First-principles data

compound & case & method & remark & hafnium 4f7/2 ionisation energy referred to the adsorbate-free surface's vacuum level after calibration against a single measured line [eV] \\
\hline
amorphous HfO2 with 6.7 OH groups/nm² & Hf atom (bonded to 4 Br, and to 2 O of the surface) of intact adsorbed HfBr4, θ = 0.84 nm⁻² & PBEsol ΔSCF on r2SCAN+rVV10 geometries & its lab check passed, but had no case like this; one small patch, and a learned potential made the glass; its calibration, in a metal, may not carry over; less sure for a transition metal in a compound & 21.17 \\